Task: estimate the PBEsol result for the band of the twist of CH2 bonded to C and N (mixed with the wag of CH2 bonded to C and N; the higher in wavenumber of 2 such; 3 modes per cell) at the reacting site after the step Hf(NEtMe)4 → Hf(NEtMe)3* + NEtMe* on bare β-Si3N4(0001) (1.5 nm² cell) (remark: such values missed their lab check in r2SCAN+rVV10; the product may have lower forms).
Answer: harmonic vibrational frequency (intensity-weighted average) 1278 1/cm

Q: What does r2SCAN ΔSCF on r2SCAN+rVV10 geometries give for a Ta atom (in C10H31N5Ta; bonded to 5 N, and to O of the surface) of reacted Ta(NMe2)5 (turned into C10H31N5Ta (with H from the slab, on Hf and O)) on (-111)-oriented monoclinic HfO$_2$ after surface hydroxylation (2.3 × 10¹⁴ terminal and 2.3 × 10¹⁴ bridging OH groups/cm²) (coverage 0.76 per nm²) (remark: its lab check passed, but had no case like this; its calibration, in a metal, may not carry over; other products may be lower; less sure for a transition metal in a compound)?
A: The Ta 4f7/2 XPS binding energy referred to the vacuum level of the surface before adsorption and calibrated to a single measured peak is 29.54 eV.

Task: estimate the r2SCAN+rVV10 on rescaled PBEsol geometries result for the step along [001] on the (110) surface of Ta in Im-3m (unreconstructed, one layer high, from the vicinal (750) surface with terraces 13.9 Å wide) (remark: such dipoles came out smaller than the few measured ones).
Answer: electric dipole moment of one repeat length of step (positive for work function change ΔΦ < 0) 0.509 D

Task: estimate the DD-RSH-CAM result for the As interstitial in rhombohedral Bi$_2$Te$_3$ in R-3m (remark: a lower state may be missing; spin-orbit coupling matters here, and is left out; this method missed its lab check).
Answer: (+3/−1) level relative to the valence band maximum 0.42 eV and (+3/−1) level's depth below the conduction band minimum 0.27 eV

Task: estimate the rev-vdW-DF2 result for a 5-atom Ti cluster on monolayer MoS2 (unreacted with the surface) (remark: the same calculation in r2SCAN+rVV10 missed its lab check; rests on an intact structure that is metastable against reacting with the surface).
Answer: energy of the heaped or upright form less the flat-lying form 0.50 eV

Task: estimate the optB88-vdW on rev-vdW-DF2 geometries result for an ordered monolayer of the phosphonic acid C12H27O3P (R-PO(OH)2 → RPO3H* + ½ H2, R = dodecyl) on bare Ag(111) surface (4.63 molecules per nm², 1 per cell) (remark: not checked against measurements; noisy by about 0.05 eV).
Answer: WF of the uncoated surface 4.79 eV

Task: estimate the PBEsol + non-self-consistent spin-orbit coupling on rescaled r2SCAN geometries result for a free-standing 1.24 nm thick (110) film of RuSi in Pm-3m (6 atomic layers, 300 K, current along [001]) (remark: not checked against measurements).
Answer: ballistic conductance per unit width 11.4 G₀/nm, ballistic conductance per unit area 0.717 ×10¹⁵ S/m², (G$_{bal}$/A)/(G$_{bal}$/A)_bulk 1.63 and fraction of bulk conductivity at the same constant scattering time 1.19

Task: estimate the r²SCAN result for an O atom (bonded to 3 Zn; 3.74 Å from the defect) at an O vacancy (charge +2; the missing O was bonded to 1 In and 3 Zn; nearest metals Zn at 1.9 Å, In at 2.6 Å, Zn at 2.7 Å, Zn at 2.7 Å and Zn at 3.1 Å) in amorphous indium-zinc oxide (1:3 In:Zn) (remark: not checked against measurements; a learned potential made the glass; without the cell's charged background, about 0.2 eV higher per unit of positive charge; with the core hole its sign may differ).
Answer: O 1s XPS binding energy shift (initial-state approximation) referenced to the mean of all O sites in the defect-free film -0.16 eV and change in the atom's initial-state O 1s binding energy on introducing the defect 0.26 eV

Q: What does r²SCAN give for the 11 O atoms (those within 4 Å of the defect) at an O vacancy (charge +2; the missing O was bonded to 1 In, 1 Ga and 1 Zn; nearest metals Zn at 2.0 Å, In at 2.3 Å, Ga at 2.5 Å, Zn at 3.1 Å and In at 3.3 Å) in a-InGaZnO$_4$ model prepared by cooling at 270 K/ps (remark: not checked against measurements; a learned potential made the glass; without the cell's charged background, about 0.2 eV higher per unit of positive charge)?
A: The mean initial-state O 1s core-level shift (CLS) in binding energy vs. the same atoms without the defect is 0.23 eV.

Q: What does PBE0-D3(BJ)//ωB97X-D3(BJ) give for the gas-phase dissociative electron attachment e⁻ + Te(OH)(OiPr) → Te(OH)⁻ + OiPr (remark: not checked against measurements)?
A: The thermochemical reaction threshold ΔE(0 K) is 0.57 eV.

Task: estimate the optB88-vdW//rev-vdW-DF2 result for the reaction Ni(CH2CHCH2)(Cp)* → Ni(CH2CHCH2)* + (Cp)* on Ni-terminated δ-Ni2Si(100) (axes b < a < c) (remark: the same calculation in rev-vdW-DF2 missed its lab check; the saddle has no imaginary mode on a rigid slab).
Answer: forward barrier E$_a$,fwd, referenced to the adsorbed reactant 0.28 eV and apparent activation energy relative to the gas-phase reactant -2.82 eV

Task: estimate the rev-vdW-DF2//r2SCAN+rVV10 result for the removal of one surface atom as Al(g) on bare Al(111) following oxygen adsorption, 7.3 × 10¹⁴ cm⁻² O added (0.83 nm² cell) (remark: not checked against measurements; an upper bound).
Answer: lowest removal energy found among the sites, with any ligands supplied by the surface 4.21 eV